Simulation summary

PBE+D3(BJ) predicts that Au₂GeCO [Amm2] has a density of states within about 0.2 eV of the Fermi energy of 0.274 states/eV per atom.